DFT results

formula & system & theory & remark & log10 of the pseudo-first-order Eyring rate constant per bond in s⁻¹ at 80 °C and 1 mol/L etchant & log10 of the pseudo-first-order Eyring rate constant per bond in s⁻¹ at 160 °C and 1 mol/L etchant \\
\hline
H3PO4-assisted hydrolysis of the Si–N bond in the silicon nitride cluster model Si(NH2)3-NHSi(OH)3 in aqueous solution & 3 extra explicit H2O, [etchant] = 1 M, associative pathway & PBE0-D3(BJ)/SMD//B3LYP-D4 & this method missed its lab check; the change with temperature is unreliable; probably overstates the barrier, as another protonated group would leave first; another path, with a much lower barrier, may be taken instead; ωB97M-V's Si-N barriers are far below those from measured etch rates & 0.6 & 3.1 \\